* tetragonal Mn3Ga, at 4 GPa: DFT-PBEsol magnetization M 1.13 μB per atom [measured: Mn3Ga (D022, I4/mmm) at ambient pressure: saturation moment per atom = 0.26 μB]
* TaIrCo4 in F-43m: PBEsol+SOC magnetization M 0.85 μB per atom
* Mo2Ag3Co3 in Amm2: DFT-r2SCAN magnetization M 0.60 μB per atom
* PbMnWO6 in P312, spins parallel: DFT-HSE06 magnetization M 0.33 μB per atom
* Ba2MnSeO6 in P4/mmm: DFT-HSE06 (remark: not the ground state) magnetization M 0.36 μB per atom
* C15 PuNi2 in Fd-3m: optB86b-vdW+SOC magnetization M 1.51 μB per atom
* Sc3Cu4 in I4/mmm, -0.8% biaxial strain in the (001) plane: DFT-r2SCAN magnetization M 0.15 μB per atom
* ordered RuCo4In2.5Ga0.5 in I4/mmm: WC magnetization M 0.61 μB per atom